{"compound": "Ti2SeS2", "space_group": "C2/c", "method": "HSE06+D3", "net magnetic moment μ [μB/atom]": 0.10}
{"compound": "ZnSnO", "space_group": "R3m", "method": "r²SCAN+rVV10", "net magnetic moment μ [μB/atom]": 0.00}